First-principles data

Compound; Symmetry; Theory; Calculated band gap [eV]
CdBaSe2; Pnma; DD-r²SCANH with spin-orbit coupling; 2.51
Mg7NbBe8Si16P32; I-4; r²SCAN; 0.00